DFT results

With PBE, we obtain for wurtzite SiC (wurtzite input cell) a calculated E_g of 2.31 eV. Measurements on SiC (P63mc) find a band gap of 3.2 eV (2H). With PBE, we obtain for C49 TiSi2 (Cmcm) (+1.5% biaxial strain in the (001) plane, other dimensions held) a calculated E_g of 0.00 eV. As measured, unstrained TiSi2 (C49, Cmcm) has a band gap of 0 eV (metallic, no gap). Calculations on In4GaNSb4 (Cm, no. 8) with rSCAN yield a calculated E_g of 0.00 eV. Calculations on Cu2PH (P-6m2, no. 187) (6 GPa) with HSE06 yield a calculated E_g of 0.00 eV.